First-principles data

Ru(C2H5)Cp adsorbed on Ru(10-15) by optB88-vdW//rev-vdW-DF2 (remark: the same calculation in rev-vdW-DF2 missed its lab check) → formation energy (against Ru(s), CH4(g) and H2(g)) 4.64 eV
reaction cyclo[C(CH2CH3)CH2CH2CHCH]* → EtCpH* + H* on Rh(111), EtCpH: 1-ethylcyclopentadiene by rev-vdW-DF2 (remark: not checked against measurements) → reaction energy (each species adsorbed separately) -0.40 eV
gallium zinc oxide (amorphous, 1 Ga per 1 Zn), Zn atom (bonded to 4 O; to 5 O without the defect; 3.59 Å from the defect) at an O vacancy holding one H (charge +1; as H on metal; the missing O was bonded to 1 Ga and 3 Zn; nearest metals Zn at 1.7 Å, Zn at 1.8 Å, Zn at 2.6 Å, Ga at 3.2 Å and Ga at 3.2 Å) by LAK on r2SCAN geometries (remark: such values missed their lab check; a learned potential made the glass; includes a lasting rearrangement of the glass) → quadrupole coupling C_Q of ⁶⁷Zn 20.6 MHz
parallel SnS2 homobilayer with the stacking sequence AbC BcA, sites lettered from the bottom, anions in capitals by optB86b-vdW (remark: not checked against measurements; sensitive to the choice of valence shells) → energy relative to AbC AbC stacking 15.01 meV per unit cell, interlayer spacing between the facing atomic planes 3.045 Å
elemental silicon (Si), substitutional Au (AuSi), net spin 1 μB at charge 0 and 0 μB at charge -1 by HISS (remark: the spin is unsure; a lower electronic state was found; such values missed their lab check) → emission width at 0 K (electron capture at charge 0) 0.11 eV, emission width at 0 K (hole capture at charge -1) 0.12 eV
amorphous In-Ga-Zn oxide (In:Ga:Zn = 4:2:3), O atom (bonded to 1 In and 2 Zn; 3.91 Å from the defect) at an O vacancy (charge +2; the missing O was bonded to 2 In and 2 Zn; nearest metals Zn at 2.3 Å, In at 2.5 Å, Zn at 2.6 Å, In at 3.1 Å and In at 3.3 Å) by r²SCAN (remark: such values missed their lab check; a learned potential made the glass) → quadrupole coupling C_Q of ¹⁷O 4.93 MHz, field-gradient asymmetry η 0.35
interstitial O in amorphous InGaZnO4 (cooled at 3 K/ps), at a site where it rests at charge 0 as a peroxide ion, with O bonded to Ga at 2.04 Å, Zn at 2.13 Å, In at 2.27 Å, and O bonded to In at 2.16 Å, In at 2.20 Å, Fermi level at the conduction band minimum, against ½O2 by HISS (remark: a learned potential made the glass; not checked against measurements, and a related check on crystals missed; one site in one model; includes a lasting rearrangement of the glass) → formation energy (charge 0) 0.42 eV
clean Ru(0001) compared with amorphous Ta2O5 with an OH density of 4.7 nm⁻², initial uptake of (1-ethyl-1,4-cyclohexadiene)(ethylbenzene)ruthenium with no inhibitor, precursor at 10 Pa by transition-state theory on optB88-vdW//r2SCAN+rVV10 (no better than guessing on published processes) (remark: r2SCAN+rVV10 missed its lab check on sticking probabilities; first steps on ideal surfaces, not a film's selectivity; one patch of a glass that a learned potential made; the limits are for a further step that takes 1 s or no time; the slab has a lower form; this approach missed its lab check on selectivity; uptake on Ru(0001) may be too high; uptake on Ta2O5 may be too low) → lower limit of log10 of the uptake rate on Ru(0001) over that on Ta2O5 (150 °C) 0.0, lower limit of log10 of the uptake rate on Ru(0001) over that on Ta2O5 (250 °C) 0.0, lower limit of log10 of the uptake rate on Ru(0001) over that on Ta2O5 (350 °C) 0.0, upper limit of log10 of the uptake rate on Ru(0001) over that on Ta2O5 (150 °C) 6.9, upper limit of log10 of the uptake rate on Ru(0001) over that on Ta2O5 (250 °C) 9.3, upper limit of log10 of the uptake rate on Ru(0001) over that on Ta2O5 (350 °C) 11.0
reaction Ta(cyclo[CCHCHCHCH])* → Ta* + cyclo[CCHCHCHCH]* on N-terminated ε-TaN(10-11) by rev-vdW-DF2 (remark: this method missed its lab check; a much lower path may exist) → activation barrier from the adsorbed reactant 2.51 eV
free-standing (100)-cut slab of Pbca TiO2 (brookite) containing 6 layers of metal atoms, indexed on a 9.2 × 5.4 × 5.1 Å cell, bare by one-shot HSE06 on r2SCAN+rVV10 orbitals and geometries (remark: not checked against measurements; the k-mesh can miss a band edge) → ionisation energy (mean of both faces) 8.80 eV
Ir(c-C(CH2)CHCHCHCH)* → Ir* + c-C(CH2)CHCHCHCH* on Ir(111) by optB88-vdW//rev-vdW-DF2 (remark: the same calculation in rev-vdW-DF2 missed its lab check) → activation barrier from the adsorbed reactant 1.14 eV
the gas-phase dissociation CoCp(CO)2 → Co(CO)2 + Cp by ωB97M-V//ωB97X-D3(BJ) (remark: not checked against measurements; unsure, as CCSD(T) disagrees) → bond dissociation energy at 0 K 3.33 eV
atomic F adsorbed on Mo/Si-terminated tetragonal MoSi2(110) by detailed balance with unit sticking on optB88-vdW//rev-vdW-DF2 (remark: the same calculation in rev-vdW-DF2 missed its lab check on binding energies) → log10 of the desorption rate constant in s⁻¹ (200 °C) -37.7, log10 of the desorption rate constant in s⁻¹ (300 °C) -28.6, log10 of the desorption rate constant in s⁻¹ (400 °C) -22.3
aqueous half-reaction [Pt(OH)3(H2O)3]⁺ + 2 H⁺ + 2 e⁻ ⇌ [Pt(OH)(H2O)3]⁺ + 2 H2O by PBE0-D3(BJ)/SMD//B3LYP-D4 with 12 explicit outer waters (remark: the method's mean absolute error on like measurements is 0.19 V) → standard reduction potential vs SHE 0.94 V
180° ferroelectric domain wall lying in the (11-20) plane of wurtzite InN, the armchair inversion boundary, at -4% biaxial strain across the polar axis by r²SCAN (remark: not checked against measurements; one structure has almost no gap) → wall energy 301.9 mJ/m², barrier for the whole wall to move one step 316.8 mJ/m²
isolated neutral P–K diatomic system, lowest electronic state found, relative to the separate atoms by scalar-relativistic PBE0 (remark: not checked against measurements) → interaction energy (1 Å apart) 82.70 eV, interaction energy (1.1 Å apart) 53.20 eV, interaction energy (1.2 Å apart) 34.37 eV, interaction energy (1.3 Å apart) 22.46 eV, interaction energy (1.4 Å apart) 14.91 eV, interaction energy (1.5 Å apart) 10.08 eV
gaseous Hf(NCO)⁺, singlet, cation of: (isocyanato)hafnium by ωB97X-D3(BJ) → Hirshfeld charge on the Hf atom 1.03 e, Hirshfeld charge on the isocyanato ligand -0.03 e
chlorine-terminated (100) surface of Si0.5Ge0.5 in the 2×1 reconstruction, each dimer atom singly capped, following adsorption of 1.6 oxygen atoms per square nanometer, removal of one surface atom as SiCl(g), 1.23 nm² cell by rev-vdW-DF2//r2SCAN+rVV10 (remark: not checked against measurements; a rebuilt layer, which a real surface needn't reach; an upper bound; one random arrangement of the alloy) → removal energy (at the easiest site found, with any ligands taken from the surface) 6.59 eV
amorphous Al2O3 with 7.2 OH per nm², reaction [C6H6N]* + MoOCl4 → Cl* + [C6H6N]MoOCl3 at a full inhibitor layer of aniline (bound by aniline + OH* → C6H6N* + H2O; 4.5 per nm²), 1.11 nm² cell by optB88-vdW//r2SCAN+rVV10 (remark: not checked against measurements; a higher saddle may lie on the way; from a constrained structure, not a true saddle; one patch of a glass that a learned potential made; the adsorbed precursor is ionized, so this holds only at about one per cell; the constraint may raise the top; the slab has a lower form) → activation barrier (from the adsorbed state) 3.70 eV
gas-phase ion-pair formation e⁻ + Mo(CO)4(NMe3) → Mo(CO)3(NMe3)⁻ + CO⁺ + e⁻ by B2GP-PLYP-D3(BJ)//ωB97X-D3(BJ) (remark: not checked against measurements) → thermochemical threshold energy at 0 K 14.89 eV
amorphous In-Ga-Zn-O (In:Ga:Zn = 2:1:1), In atom (with a share of the trapped electrons; neighbours O at 2.14, 2.21, 2.25 and 2.40 Å; nearest metal Ga at 2.89 Å; 1.68 Å from the defect) at an O vacancy (charge 0; the missing O was bonded to 2 In and 1 Ga; nearest metals Ga at 1.6 Å, In at 1.7 Å, In at 2.2 Å, Zn at 3.8 Å and In at 3.9 Å) by LAK ΔSCF on r2SCAN geometries (remark: not checked against measurements; a learned potential made the glass) → core-level In 3d binding-energy shift (relative to its element's mean in the defect-free film) 0.11 eV
the gas-phase reaction [ZnCl(OtBu)]2 → 2 ZnCl(OtBu) by a collision-limit estimate on PBE0-D3(BJ) (remark: not checked against measurements) → log10 of an upper bound on the high-pressure rate constant in s⁻¹ (200 °C) -2.1, log10 of an upper bound on the high-pressure rate constant in s⁻¹ (300 °C) 1.7, log10 of an upper bound on the high-pressure rate constant in s⁻¹ (400 °C) 4.3
BSG oxide with a 4:15 B-to-Si atomic ratio (simulation cell Si30B8O72), reaction Si-O + HF → Si-F + H-O of one molecule with one Si-O bond, at one 1.63 Å bond picked as typical, with the attacked Si bonded to 4 O, and the leaving O to 2 Si at an angle of 124° to the bond by r2SCAN on r2SCAN+rVV10 geometries (remark: the same calculation in r2SCAN+rVV10 missed its lab check on reaction energies; the glass is a bond-switching model) → reaction energy (from the free gas and the empty glass, negative if favourable) -0.02 eV
α-quartz GeO2 (P3121), vacancy of Ge, in its lowest form at each charge by r²SCAN (remark: depends on the cell's size; not checked against measurements) → pressure coefficient of the transition level's height above the valence band (0/-2) -89 meV/GPa, pressure coefficient of the transition level's depth below the conduction band (0/-2) 130 meV/GPa